1. Ag3VS3Se in R3m: GGA-PBEsol θD^el 183.7 K
2. calcium fluoride in P42/mnm: r²SCAN E_form -4.16 eV/atom; vs lab value: CaF2 (Fm-3m): formation enthalpy = -1225.2 kJ/mol, or -4.2328 eV/atom (298 K)
3. Hf2CS in R3m: OFR2 average DOS within approximately ±0.2 eV of the Fermi level 0.109 states/eV per atom
4. MgAuZn2 in P4/mmm: vdW-DF2 average DOS within approximately ±0.2 eV of the Fermi level 0.307 states/eV per atom, average vF 11.65 10⁵ m/s, Drude plasma energy ħω_p averaged over directions 9.109 eV, free-carrier plasma energy in the ab plane 9.231 eV, intraband plasma frequency ωp (E ∥ c) 8.860 eV, ρ0λ averaged over transport directions 7.779 10⁻¹⁶ Ω m²